compound	space group	method	refractive index at long wavelengths	electronic permittivity	refractive index at 589 nm	birefringence at long wavelengths	birefringence at 589 nm	onset of direct absorption at 1 per μm [eV]
PrTlP2Se6	P21/c	r²SCAN+rVV10 shifted to the HSE06 gap	2.75	7.58	3.02	0.156	0.192	2.74